Computed values

| Formula | Space group | Case | Theory | Remark | Result |
|---|---|---|---|---|---|
| the gas-phase reaction MoF6 + cyclo[CH2SiH2CH2SiH2] → Mo(CH2SiH2CH2SiH2F)F5 | - | second reactant: a molecular model of a carbosilane ring of two Si; surface modeled: a low-k organosilicate | r²SCAN-D4//ωB97X-D3(BJ) | not checked against measurements | ΔH‡ (298 K, singlet path, vs. separated reactants) 123.8 kJ mol⁻¹ |
| amorphous SiO2 with 4.1 OH per nm², carrying the product of Ru(chd)(CO)3 → Ru(chd)(CO)2* + CO | - | reaction Ru(chd)(CO)2* + H2 → RuH(CO)2(chd·H)*, 1.45 nm² supercell | HSE06-D3(BJ)//r²SCAN+rVV10 | not checked against measurements; one patch of a glass that a learned potential made; the precursor's own reaction is doubtful; the slab has a lower form | ETS − EIS, with the adsorbed state as initial state (IS) 1.36 eV; energy of the transition state with respect to the separated reactants 1.34 eV; reaction energy with the products still adsorbed, referenced to the separated reactants -0.21 eV |
| the reactant complex of the gas-phase ligand exchange Si(CH3)3(N(CH3)2) + SiH2Cl2 → SiCl(CH3)2(N(CH3)2) + SiH2ClCH3 | - | singlet | ωB97X-D3(BJ) | - | entropy relative to the separated reactants at 298 K and 1 bar -193.3 J/(mol K); length of the additional N-Si bond between the two reactants 2.31 angstrom; MBO of the extra N–Si bond between the two reactants 0.34; Hirshfeld charge of the first reactant fragment 0.19 e |
| reaction C2* → 2 C* on Si-terminated MnP-type RhSi(011) (axes b < a < c) | - | - | rev-vdW-DF2 | the surface itself rearranges | breaking C–C bond length in the transition state 1.83 angstrom; rigid-slab imaginary frequency at the first-order saddle point, given as a positive number 208 cm-1; net Bader charge of the adsorbate at the transition state -2.27 e; ΔE_ZPE‡ for the forward reaction -0.08 eV |
| silicon-I | - | H-H pair (Hᵢ–Hᵢ), charge 0, nearly D2d symmetry, local vibrational mode: the highest of 4, mainly a stretch of H-H | r2SCAN meta-GGA | - | change in harmonic vibrational wavenumber upon substituting deuterium for both hydrogen atoms in the defect -1108.1 cm-1; H/D wavenumber ratio in the harmonic approximation on deuteration of both of the defect's hydrogen atoms 1.414 |
| TS1 of Si(NH₂)₃-NH₂ + H2O (silicon nitride cluster model, Si–N cleavage, HF-assisted, aq.) | - | 3 further explicit waters, etchant at 1 mol/L, associative path; at this point: Si-O forms | ωB97M-V/SMD//B3LYP-D4 | - | WBI of the Si–N bond to the leaving group 0.83; IAO-derived charge of the silicon center 1.74 e; leaving-nitrogen IAO charge -1.05 e; Si-O Wiberg bond order (forming bond) 0.18 |
| reaction Rh(CH2CHCH2)(CO)2(g) + 3/2 N2H4(g) → Rh(s) + 3 HCN(g) + 2 CO(g) + 4 H2(g) | - | - | optB88-vdW//rev-vdW-DF2 | this method missed its lab check, putting depositions too far uphill | ZPE-uncorrected reaction energy (electronic energies only) 4.29 eV; Gibbs free energy change at 200 °C for gaseous reactants and products each at 1 bar -1.00 eV; Gibbs free energy change at 300 °C for gaseous reactants and products each at 1 bar -1.87 eV; Gibbs free energy change at 400 °C for gaseous reactants and products each at 1 bar -2.74 eV |
| perovskite cell of 8 SrTiO₃ units with 4 of its strontium atoms replaced by barium | - | one quasi-random cell, (001) film clamped to the lattice of LaNiO3, space group P42mc | GGA-PBEsol | not checked against measurements; functionals give different forms of the perovskite cell; for one orientation of the dopants | strain energy E_strain relative to the zero-stress cell 114.7 meV per formula unit; ⟨σ∥⟩ (tension positive) -7.3 GPa; epitaxial strain (biaxial, positive if tensile) -3.69 % |
| InGaZnO₄ with an amorphous structure | - | O atom (bonded to 1 In, 1 Ga and 1 Zn; 3.03 Å from the defect) at an O vacancy holding one H (charge +1; as H on metal; the missing O was bonded to 1 In and 3 Zn; nearest metals Zn at 1.9 Å, Zn at 2.0 Å, In at 2.0 Å, Zn at 2.8 Å and Zn at 3.3 Å) | r2SCAN meta-GGA | such values missed their lab check; a learned potential made the glass; includes a lasting rearrangement of the glass | electric quadrupole coupling constant C_Q of the O-17 nucleus 4.23 MHz; EFG asymmetry parameter η 0.80 |
| gas-phase C₂HF fragmentation yielding CF and CH | - | parent molecule: fluoroacetylene | ωB97M-V//ωB97X-D3(BJ) | not checked against measurements | bond cleavage energy at 0 K 7.46 eV |
| amorphous In-Ga-Zn-O (In:Ga:Zn = 1:3:2) | - | In atom (neighbours O at 2.08, 2.17, 2.21, 2.23, 2.28 and 2.37 Å; nearest metal Zn at 3.11 Å; 6.29 Å from the defect) at an O vacancy holding one H (charge 0; as H on metal; the missing O was bonded to 3 Ga; nearest metals Ga at 1.9 Å, Ga at 1.9 Å, Ga at 2.5 Å, Ga at 3.3 Å and Ga at 3.3 Å) | HSE06 on r²SCAN geometries | a learned potential made the glass; this form is never the stable one in HSE06 | s-channel spin population in the atom's projector augmented-wave sphere 0.002 electrons; on-site p spin magnetisation within the PAW radius 0.000 electrons; d-projected spin population within the atomic PAW sphere 0.000 electrons |
| gadolinium-doped tetragonal Hf₀.₅Zr₀.₅O₂ (space group P42/nmc) with Gd on 6.25% of its cation sites and compensating vacancies on 1.56% of its O sites | - | on a (111) polar-phase template at -3% epitaxial strain, in its own energetically favored orientation, one Hf₁₅Zr₁₅Gd₂O₆₃ quasirandom configuration | r²SCAN+rVV10 | the tetragonal cell is distorted, and is tetragonal only on average | mean BEC of Gd 4.01 e; mean BEC of Hf 5.16 e; mean BEC of Zr 5.30 e; mean BEC of O -2.62 e |
| CaF2 | Fm-3m | O on F's site next to interstitial H, in its lowest form at each charge | DD-r²SCAN | the pair may not be bound; not checked against measurements | trace of the relaxation volume tensor for q = +2, EF at the VBM 16.0 Å3; relaxation volume for q = +2, EF at the CBM 38.8 Å3; minimum dE_f/dε over defect orientations for biaxial tensile strain in the (001) plane, q = +2, EF at the VBM -153 meV/%; max. slope of formation energy vs. (001) biaxial tensile strain across orientational variants of the defect, q = +2, EF = VBM -122 meV/%; strain derivative of the defect formation energy for uniaxial stress along [110] (tensile strain positive), charge state +2, EF at the VBM, minimum over defect orientations -57 meV/%; maximum strain derivative of the defect formation energy over orientations, uniaxial tension along [110], charge state +2, Fermi level at the VBM -25 meV/% |
| scission of TiH(CH₃)Cl₂* into Ti(CH₃)Cl₂* and H* on γ-TiAl(110) terminated by Al | - | - | harmonic transition-state theory on r²SCAN+rVV10//rev-vdW-DF2 | the same calculation in rev-vdW-DF2 missed its lab check on barriers; the slab's lower magnetic state isn't used | log10 of the forward rate constant in s⁻¹ at 200 °C 8.6; log10 of the forward rate constant in s⁻¹ at 300 °C 9.5; log10 of the forward rate constant in s⁻¹ at 400 °C 10.1 |
| gaseous Mo(MeCp)(CO)2(NO) | - | - | ωB97X-D3(BJ) | - | net dipole moment 3.97 D |
| corundum (alumina) | - | Ir interstitial (Irᵢ), μ_tot(q = +1) = 0 μB, μ_tot(q = 0) = 1 μB | HISS | one charge is never the lowest (negative U); such values missed their lab check | photoluminescence linewidth at 0 K for recombination of a conduction-band electron with the defect in charge state +1 0.69 eV; photoluminescence linewidth at 0 K for recombination of a valence-band hole with the defect in charge state 0 0.67 eV |
| the aqueous cleavage of the Si-N bond of Si(OH)3-NHBH2 (a cluster model of SiBN) by water | - | 3 further explicit waters, in pure water, an alternative to the lowest path found, direct path with no adduct | r²SCAN-D4/SMD//B3LYP-D4 | this method missed its lab check; ωB97M-V's Si-N barriers are far below those from measured etch rates | activation free energy at 25 °C (largest rise from the reactants or any earlier minimum) 97.3 kJ mol⁻¹ |
| Si dangling bond back-bonded to two Si and one O near the SiO₂/Si(001) interface | - | 1.2 Å into the Si from interface 1, total charge +1, reaction: Si-H → H in one of that atom's back bonds | HSE06 hybrid DFT | one path at one site in one model; this method missed its lab check | reverse barrier 0.05 eV |
| Cu(111) (clean surface) | - | reaction HfCp(NMe2)3 → Hf(NMe2)3* + C5H5* (HfCp(NMe2)3 = (cyclopentadienyl)tris(dimethylamido)hafnium), 0.88 nm² supercell | r²SCAN+rVV10 | this method missed its lab check on barriers; a lower path may exist; crowded by its periodic images | ETS − EIS, with the adsorbed state as initial state (IS) 1.13 eV; energy of the transition state with respect to the separated reactants -0.23 eV |
| ZB gallium arsenide | - | B incorporated on the As sublattice (B_As), most stable geometry for each charge state | HSE06 hybrid DFT | - | trace of the relaxation volume tensor for q = -2, EF at the VBM -17.8 Å3; relaxation volume for q = -2, EF at the CBM -55.3 Å3; ∂E^f/∂ε_biax, (001) plane, tensile ε > 0, q = -2, EF = VBM 92 meV/%; formation energy strain slope, uniaxial tension ∥ [110], q = -2, EF − E_VBM = 0 45 meV/% |
| isolated GaN(101̄0) slab of 6 cation planes built from the P6_3mc wurtzite phase | - | 2×1 supercell, 3 HF adsorbed on each surface per 33 Å² cell | r²SCAN+rVV10 | not checked against measurements | eff. coordination no., cation layer 1 from the surface, avg. of both faces 4.0; eff. coordination no., cation layer 2 from the surface, avg. of both faces 4.0; eff. coordination no., cation layer 3 from the surface, avg. of both faces 4.0 |
| the gas-phase reaction Co(CO)2(NO)(NCMe) → Co(CO)(NO)(NCMe) + CO | - | NCMe: acetonitrile | PBE0-D3(BJ) | this method missed its lab check; the functionals disagree widely | bond dissociation enthalpy (BDE) at 298 K 125.2 kJ mol⁻¹; reaction entropy at 298 K and 1 bar 166 J/(mol K) |
| an extra In atom in amorphous InGaZnO4 | - | charge +3, Fermi level at mid-gap, mean over cells' lowest sites | DD-PBE0 on r²SCAN geometries | not checked against measurements; a learned potential made the glass | dissolution energy with respect to a free In atom -5.59 eV |
| GaSe monolayer, free-standing, with one top-side Se point vacancy and one Au atom | - | - | rev-vdW-DF2 on r²SCAN+rVV10 geometries | the same calculation in r2SCAN+rVV10 missed its lab check; the highest hop lies on one face, not in the crossing | transition-state energy relative to the isolated atom, for passage through the sheet -0.57 eV; energy relative to an adatom on the pristine sheet at the transition state for passing through 0.30 eV |